DFT results

Task: estimate the DFT-r2SCAN result for Zr2Ni2Zn3 (C2/m).
Answer: mean Bader charge (Zr) 1.47 e, mean Bader charge (Ni) -1.04 e and mean Bader charge (Zn) -0.28 e

Q: What does DFT-r2SCAN give for Y5Rh4Sn (P4/mmm)?
A: The mean Bader charge (Y) is 1.59 e, the mean Bader charge (Rh) is -1.69 e and the mean Bader charge (Sn) is -1.19 e.

Task: estimate the DFT-r2SCAN result for Ba5Nb4O15 (P-3m1).
Answer: mean Bader charge (Ba) 1.61 e, mean Bader charge (Nb) 2.78 e and mean Bader charge (O) -1.28 e

Task: estimate the DFT-r2SCAN result for SrEu2Ti2O7 (I4/mmm).
Answer: mean Bader charge (Sr) 1.63 e, mean Bader charge (Eu) 1.68 e, mean Bader charge (Ti) 2.26 e and mean Bader charge (O) -1.36 e

Task: estimate the DFT-r2SCAN result for MgTi5Zn6 (Immm).
Answer: mean Bader charge (Mg) 1.54 e, mean Bader charge (Ti) 0.99 e and mean Bader charge (Zn) -1.08 e

Task: estimate the r2SCAN+rVV10 result for C9H13Cl2N3O (P-1).
Answer: mean Bader charge (C) 0.15 e, mean Bader charge (H) 0.34 e, mean Bader charge (O) -1.26 e, mean Bader charge (N) -1.00 e and mean Bader charge (Cl) -0.77 e

Task: estimate the r2SCAN+rVV10 result for Ba3Ga2Sb4 (C2/c).
Answer: mean Bader charge (Ba) 1.32 e, mean Bader charge (Ga) 0.31 e and mean Bader charge (Sb) -1.14 e

Q: What does DFT-r2SCAN give for Y3Ge2 (P4/mbm)?
A: The mean Bader charge (Y) is 1.28 e and the mean Bader charge (Ge) is -1.91 e.

Q: What does DFT-r2SCAN give for beta-LiUO2(AsO4) (P-1)?
A: The mean Bader charge (Li) is 0.92 e, the mean Bader charge (U) is 3.09 e, the mean Bader charge (As) is 2.86 e and the mean Bader charge (O) is -1.15 e.

Q: What does r2SCAN+rVV10 give for LiBaSbS3 (Pbam)?
A: The mean Bader charge (Li) is 0.88 e, the mean Bader charge (Ba) is 1.51 e, the mean Bader charge (Sb) is 1.15 e and the mean Bader charge (S) is -1.18 e.

Task: estimate the DFT-r2SCAN result for TlAc(SeO4)2 (C2/m).
Answer: mean Bader charge (Tl) 0.89 e, mean Bader charge (Ac) 2.45 e, mean Bader charge (Se) 2.96 e and mean Bader charge (O) -1.16 e

Q: What does r2SCAN+rVV10 give for BaPb2Sn3Te6 (C2/m)?
A: The mean Bader charge (Ba) is 1.35 e, the mean Bader charge (Pb) is 0.73 e, the mean Bader charge (Sn) is 0.74 e and the mean Bader charge (Te) is -0.84 e.